tungsten disulphide in P63/mmc, No. 194, biaxial ε_∥ = +2.4%, (0001) plane by PBE+D3(BJ) -> conduction-band effective mass 0.43 m0
Sn3GeSi2N8 in Pm, No. 6, ε_biax = +1.6% in the (010) plane, all other strains zero by DFT (PBE) -> conduction-band effective mass 0.20 m0
YGe2TaO6 in Fm-3m, No. 225 by DFT (PBEsol) -> conduction-band effective mass 0.28 m0
ZrHfPb2O6 in P4/mmm, No. 123, in the Pb2HfTiO6 lattice by DFT (LDA) -> conduction-band effective mass 0.26 m0
orthorhombic germanium monosulfide, biaxial ε_∥ = +1.2%, (100) plane by rev-vdW-DF2 (remark: doubtful) -> conduction-band effective mass 0.28 m0
Al2GaLuO6 in C2/m, No. 12 by optB88-vdW -> conduction-band effective mass 0.39 m0
AuCa2N in Fm-3m, No. 225, under 2.5 GPa pressure by LAK -> conduction-band effective mass 0.18 m0
wurtzite AlN in P63mc, -2.4% biaxial strain in the (10-10) plane, other dimensions held by DFT (PBEsol) -> conduction-band effective mass 0.32 m0
CdZnMg2O4 in P-4m2, No. 115, [110] axis strained uniaxially by -1% by PBE+D3 -> conduction-band effective mass 0.25 m0
Ti2ScKO6 in Amm2, No. 38 by DFT (PBE) -> conduction-band effective mass 4.35 m0
4H-cadmium telluride by DFT (PBEsol) -> conduction-band effective mass 0.06 m0; vs experiment: CdTe (zincblende, F-43m): electron mass 0.11 m_e (300 K)
ordered SnS1.5Se0.5 in Pm, No. 6, biaxial ε_∥ = +1%, (100) plane by PBE+D3(BJ) (remark: doubtful) -> conduction-band effective mass 0.35 m0
zirconium germanate in I-4m2, No. 119 by MS2 -> conduction-band effective mass 0.57 m0
glaserite NaK3S2O8, under 5 GPa pressure by DFT (PBEsol) -> conduction-band effective mass 0.51 m0
B2NP in R3m, No. 160 by DFT (PBE) -> conduction-band effective mass 0.41 m0
Ti2HfSr3O9 in P4/mmm, No. 123 by DFT (PBEsol) -> conduction-band effective mass 0.61 m0